Compound; Case; Functional; Remark; Result
rutile TiO2 with 2 Ge for Ti in 8 formula units; one quasi-random cell, stress-free, space group Cm; HSE06 on r2SCAN+rVV10 geometries; not checked against measurements; theoretical VBM–CBM gap 3.32 eV
anatase TiO₂:Ga,P (1 Ga and 1 P at Ti sites, 8-formula-unit cell); lowest-energy configuration found, zero stress, space group P1; HSE06 on r2SCAN+rVV10 geometries; not checked against measurements; theoretical VBM–CBM gap 3.61 eV
wurtzite GaN with Zn on 16.7% of the cation sites and Si on 16.7% of the cation sites; stress-free, one quasi-random Ga32Zn8Si8N48 cell; DFT (PBEsol); the same calculation in HSE06 missed its lab check; theoretical VBM–CBM gap (counting any defect levels) 1.29 eV
anatase modification of TiO₂; (101) epilayer with +1% biaxial strain, sp. gr. C2/m; HSE06 on r2SCAN+rVV10 geometries; not checked against measurements; theoretical VBM–CBM gap 3.70 eV